At the DFT-PBEsol level, NiIrMnTi (Pmmm, orthorhombic) (remark: not the ground state; doubtful: it relaxed to a cell whose proportions differ from the given one's by over 8%) shows a Voigt-Reuss-Hill Poisson ratio ν_VRH of 0.277, a longitudinal wave velocity of the polycrystalline aggregate of 5.086 km/s, a transverse wave speed c_T in a polycrystalline solid of 2.827 km/s and a Θ_D (elastic) of 401.2 K.

At the AK13 level, SnMgAg2Cl6 (R3, rhombohedral) shows an ε_∞ (isotropic average) of 3.296, a n_avg (long-wavelength limit, mean over directions) of 1.815 and an extraordinary minus ordinary refractive index of -0.022.